First-principles data

an O vacancy with added N near the interface of amorphous HfO2 on amorphous InGaZn4O7, 1.0 Å into the amorphous HfO2 from interface 1 by TASK (remark: one site in one model; the glass itself may hold the carrier; a nearby site is lower; a lower state of another sort isn't counted; includes a wider rearrangement of the stack; the same calculation in HSE06 missed its lab check) => +3/+2 trap level above the valence band edge of amorphous InGaZn4O7 0.62 eV
near-interfacial O_i defect in an a-Al2O3/a-InGaZn4O7 stack, 0.6 Å from interface 2 on the amorphous InGaZn4O7 side, bonds to 1 In, 1 O, 1 Zn in charge state 0 and to 1 Al, 2 In, 1 Zn in charge state -2 by TASK (remark: one site in one model; a metastable level in HSE06; the glass itself may hold the carrier; not converged with the cell's size; the same calculation in HSE06 missed its lab check) => 0/-1 trap level above the valence band edge of amorphous InGaZn4O7 0.65 eV, -1/-2 trap level above the valence band edge of amorphous InGaZn4O7 0.42 eV